DFT results

compound & system & functional & remark & result \\
\hline
a-HfO2/a-Al2O3 stack & model's only O atom bonded to two Al and two Hf in the amorphous Al2O3 in a stack & PBEsol on HSE06 geometries & atoms' shifts narrowly missed their lab check; one small model of the interface; the band offset between the layers probably has the wrong sign & O 1s binding energy shift in the initial-state approximation, relative to the average binding energy in the interior of the amorphous HfO2 0.06 eV \\
CH3C(O)CC(CH)O* dissociation to CH2C(O)CC(CH)O* + H* at the (211) surface of iridium & - & RPBE//rev-vdW-DF2 & not checked against measurements & energy of reaction with all species adsorbed separately -0.40 eV \\
β-Si3N4(0001) slab capped with 6.0 NH2/nm² and 6.0 NH/nm² & etch step (*N)2HfF2 + HCl(g) → (*N)HfClF2 + *NH (HCl breaking the Hf-N back bond; once the site has reacted with 1 HF; Hf in place of the reacting Si atom; the site also has a dative bond to *NH; the site also has a dative bond to *NH2), A_cell = 1.50 nm² & HSE06-D3(BJ)//r²SCAN+rVV10 & not checked against measurements; other bonds change too & product energy relative to the separated reactants at the best site found -1.27 eV \\
intermediate complex on the reactant side of the transition state for the gas-phase insertion RhCl3 + SiCl2 → Rh(SiCl3)Cl2 & spin multiplicity 1 & ωB97M-V//ωB97X-D3(BJ) & not checked against measurements; a ground state's spin is unsure & enthalpy at 298 K with respect to the infinitely separated reactants -133.6 kJ mol⁻¹ \\
amorphous form of Ga2O3 & Ga atom (neighbours O at 1.86, 1.92, 1.95, 1.96 and 2.07 Å; nearest metal Ga at 2.87 Å; 4.39 Å from the defect) at interstitial H (charge 0; as a hydroxyl; nearest metals Ga at 2.1 Å, Ga at 2.4 Å, Ga at 2.6 Å, Ga at 2.9 Å and Ga at 3.4 Å) & LAK on r²SCAN geometries & a learned potential made the glass; this form is never the stable one in HSE06 & Ns↑ − Ns↓ in the atom's PAW sphere 0.001 electrons; on-site p spin magnetisation within the PAW radius 0.001 electrons; atomic d spin population ρd within the PAW radius 0.001 electrons \\
reaction Si(CH3)3(N(C(CH3)(NCH3))(CH3))* → Si(CH3)2(N(C(CH3)(NCH3))(CH3))* + CH3* on Ru(0001) & - & rev-vdW-DF2 & this method missed its lab check & transition-state energy relative to the adsorbed reactant 0.54 eV; ETS − E(gas-phase reactant) -1.52 eV \\
amorphous SiO2 with 4.1 OH per 100 Å² of surface & reaction O-H* + Ru(tmm)(CO)3 → O-Ru(CO)3(tmm·H)* (Ru(tmm)(CO)3 = tricarbonyl(trimethylenemethane)ruthenium) at a full inhibitor layer of butyltrihydroxysilane (bound by Si(nBu)(OH)3 + H* → SiC4H11O2* + H2O; 2.8 per nm²), 10 Pa gas pressure, 1.45 nm² cell & transition-state theory on rev-vdW-DF2//r²SCAN+rVV10 & not checked against measurements; from a constrained structure, not a true saddle; one patch of a glass that a learned potential made; the slab has a lower form; the true top may be higher; with estimated vibrations & Arrhenius Ea of the reaction from the adsorbed state at 250 °C 0.70 eV; common logarithm of the forward reaction rate coefficient (per second, from the adsorbed state) at 250 °C 5.2; log10 of the reverse rate constant in s⁻¹ at 250 °C 11.7; log10(forward TOF / s⁻¹) at 250 °C, without the back reaction -3.7 \\
hydroxylated m-ZrO2(-111) at a bridging OH coverage of 4.5 nm⁻² & surface Zr atom (bonded to 6 O; 1.3 Å below the adsorbate-free surface's top heavy atom) beside reacted Cl2 (split into Cl (on Zr) and ClHO (with OH from the slab, on Zr)), surface concentration Γ = 0.75 nm⁻² & PBEsol ΔSCF on r²SCAN+rVV10 geometries & its lab check passed, but had no case like this; other products may be lower; less sure for a transition metal in a compound & Zr 3d5/2 core-level shift with respect to the substrate line 0.36 eV \\